Compound	Symmetry	Functional	Wavelength at the reflectance minimum [nm]	Reflectance R(λ_dip) [%]
monoclinic Rh₆TaZr₅	C2/m	r2SCAN meta-GGA	410	45
orthorhombic RhSc₃O	Cmcm	r2SCAN meta-GGA	480	34
hexagonal RuMnGe	P6̄2m	r2SCAN meta-GGA	600	49
rhombohedral VNbC₂	R3̄m	r2SCAN meta-GGA	620	44
tetragonal AgPd₃Ca₂Sb₄	P4̄m2	r2SCAN meta-GGA	540	25
ScIr5P	P4/mmm	r2SCAN meta-GGA	470	50
orthorhombic Al₄AuPtBa₂	Amm2	r2SCAN meta-GGA	400	36
cubic GaAgMgLa	F4̄3m	r2SCAN meta-GGA	460	54
orthorhombic Cu₂ScY	Amm2	r2SCAN meta-GGA	420	38
cubic GaYb₃C	Pm3̄m	r2SCAN meta-GGA	720	32
cubic Cu₄Se₃	Fd3̄m	r2SCAN meta-GGA	660	3
rhombohedral Ni₈La₃Ca	R3m	r2SCAN meta-GGA	570	52
Mg8Pd2Au	Immm	r2SCAN meta-GGA	580	59
orthorhombic Y₃S₄	Cmmm	r2SCAN meta-GGA	700	4
tetragonal AlIr₄Ca₂Si₃	P4̄m2	r2SCAN meta-GGA	500	46
cubic SnHf	P2₁3	r2SCAN meta-GGA	460	42
tetragonal Al₂MnCr	P4mm	r2SCAN meta-GGA	440	49
hexagonal ordered Sr₀.₅Ca₀.₅Ni₂Si	P6̄m2	r2SCAN meta-GGA	570	43
rhombohedral InZnPd₂Sc₄	R3̄m	r2SCAN meta-GGA	400	32
tetragonal CuLaSb₂	P4/nmm	r²SCAN+rVV10	700	44
orthorhombic AuCuCa₂	Amm2	r2SCAN meta-GGA	630	54
Tb2Mg3Ni2	Cmmm	r2SCAN meta-GGA	390	56
BaRh	Pnma	r2SCAN meta-GGA	460	48
monoclinic SnHgCu₂Te₂S₂	C2	r²SCAN+rVV10	450	30
Hf3Ag	Pm-3n	r2SCAN meta-GGA	430	55
tetragonal Ir₃Zr₂Ca	P4/mmm	r2SCAN meta-GGA	500	36
cubic UB₁₂ (uranium dodecaboride)	Fm3̄m	r2SCAN meta-GGA	630	39
orthorhombic SnGa₂AuSr	Imm2	r2SCAN meta-GGA	520	53
L12 AlCu₃	-	r2SCAN meta-GGA	560	31
cubic Rh₆Zr₂C	Fm3̄m	r2SCAN meta-GGA	550	49
tetragonal AlNiSc₂	P4/mmm	r2SCAN meta-GGA	720	43
Sc2PtZn2	Cmmm	r2SCAN meta-GGA	410	35